Simulation summary

compound; space group; case; functional; remark; result
3R-NbSe2; R3m, rhombohedral; two-dimensional crystal, 4-layer-thick film; PBE; -; average DOS within approximately ±0.2 eV of the Fermi level 0.871 states/eV per atom
GaAlNP; P3m1, trigonal; neutral P_{i}, +0.8% biaxial (0001) strain, 32-atom supercell, elemental reference states; vdW-DF; doubtful: it includes the strain energy of another functional's geometry; E_form 3.37 eV
ordered TiS1.5Se0.5; P3m1, trigonal; neutral V_{Se}, 24-atom supercell, referenced to the pure elements; LDA; -; E_form 1.10 eV
ordered Ge0.875Si0.125; R3, rhombohedral; As_{Ge} (site 2 of 3), on 1 of 28 sublattice sites; PBEsol; -; "lattice parameter along the a axis 9.755 Å; c-axis length 6.012 Å; avg. dopant–NN distance (4 neighbors) 2.498 Å; change in average atomic volume 0.408 %"
GeSSe; P21/m; sheet, 3 layers; vdW-DF-cx; -; average DOS within approximately ±0.2 eV of the Fermi level 0.108 states/eV per atom
ordered Nb0.5Ta0.5Si; Pmm2, orthorhombic; Pb_{Ta}, on 1 of 8 sublattice sites; RPBE; -; average DOS within approximately ±0.4 eV of the Fermi level 0.453 states/eV per atom
K2NiF4-type Ba2PbO4(001) surface; -; slab thickness = 13.3 Å; PBEsol; -; "average nearest-neighbor distance 2.309 Å; height difference between the highest and lowest nuclei in the film 10.91 Å; minimum interatomic distance 2.128 Å"
CdScInO4(11-20) surface; R3m, rhombohedral; slab thickness = 5.2 Å; r2SCAN; -; theoretical band gap 1.80 eV
Hf2Zr3Si2N3; Immm, orthorhombic; -; PBEsol; -; average DOS within approximately ±0.4 eV of the Fermi level 0.360 states/eV per atom
GeSb2SeTe3; R3m; sheet, 1 layer; HSE06; doubtful; CBM depth below vacuum 4.23 eV
AuSn2; Fm-3m; (111) surface, 11.6 Å film; r2SCAN+SOC; -; work function 4.18 eV
Bi2Te3; R-3m; sheet, 1 layer; PBE+D3(BJ); -; conduction-band effective mass 0.09 m₀